{"formula": "K2LiScI5Br", "sg": "Cm", "xc": "HSE06", "remark": "doubtful: it includes the strain energy of another functional's geometry", "alloy formation enthalpy from the I4/m parent compounds K2LiScBr6 and K2LiScI6 [meV atom⁻¹]": 2.630}